DFT-HSE06 run on Sr₂LaBiO₆ [P2₁/c] finished: E_f = -2.40 eV per atom
DFT-HSE06 run on calcite-type aluminum orthoborate finished: E_f = -2.83 eV per atom
DFT-r2SCAN run on Ca7CdZr12O32 [Cm] finished: E_f = -3.48 eV per atom
r2SCANh run on Ca₇Pd₈SnTe₈O₄₈ [P1̄] finished: E_f = -1.43 eV per atom